Calculated properties

GaAlPSb (R3m), (11-20) surface, 6.2 Å film; LDA (remark: doubtful: it includes the strain energy of another functional's geometry); surface energy 0.82 J/m^2